An ordered monolayer of the phosphonic acid C4H11O3P (R-PO(OH)2 → RPO3H* + ½ H2, R = butyl) on bare (110)-oriented tungsten surface (4.04 molecules per nm², 2 per cell) was studied in rev-vdW-DF2, where its gauche defect count of the molecular tails equals 0 per cell, its mean count of surface attachment bonds equals 3 per molecule and its mean O_ads–W_surf bond length equals 2.28 Å.